Computed values

Compound, Space group, Method, Remark, ΔE_f [eV atom⁻¹]
NbZrAl4, "F-43m, no. 216", PBEsol, -, -0.41
NbVPd10, "C2/m, no. 12", BEEF-vdW, -, -0.26
tantalum(IV) oxide, "R-3m, no. 166", r2SCAN+D3(BJ), -, -2.47
ScInTe2, "R-3m, no. 166", HSE06, -, -1.01
Mg3ZnSeTe3, P3m1, PET-OMat-S (machine-learned potential), -, -0.85
FeAu, R-3m, RPA@PBEsol, doubtful: it includes the strain energy of another functional's geometry, 0.13
Ta2Nb2CN, "P3m1, no. 156", MS1, -, -0.66
LaAg2BiS4, P2/m, PBEsol, -, -0.79
CaNi2Al, "P4/mmm, no. 123", PBEsol, -, -0.25
Ba2Ir2Al7Ga, "P2/m, no. 10", HSE06, -, -0.61
ZrTi5AlAs2, "Amm2, no. 38", r2SCAN+SOC, doubtful: it includes the strain energy of another functional's geometry, -0.67
Ta2Cd, Fmmm, RPA@r2SCAN, doubtful: it includes the strain energy of another functional's geometry, 0.12